adsorbate-free Co (0001) facet, surface Co atom (bonded to 9 Co, and to C and Mo of the adsorbate; 0.1 Å above the adsorbate-free surface's top heavy atom; one of 3 alike) beside the adsorbed product of the step Mo(CO)6 → Mo(CO)5* + CO*, θ = 1.19 nm⁻²
functional: PBEsol ΔSCF on r2SCAN+rVV10 geometries
remark: its lab check passed, but had no case like this; its calibration, in a metal, may not carry over; the product may have lower forms; about the mean of a spin-split line
Co 2p3/2 binding energy (referenced to the Fermi level, calibrated to one measured line): 778.23 eV

bare CoSi2(111), ending in a Si-Co-Si trilayer, surface Co atom (bonded to H and 7 Si, and to B of the adsorbate; 0.4 Å below the adsorbate-free surface's top heavy atom) beside intact adsorbed BH3, coverage 0.91 per nm²
functional: r2SCAN ΔSCF on r2SCAN+rVV10 geometries
remark: its lab check passed, but had no case like this; its calibration, in a metal, may not carry over
Co 2p3/2 binding energy (referenced to the Fermi level, calibrated to one measured line): 778.47 eV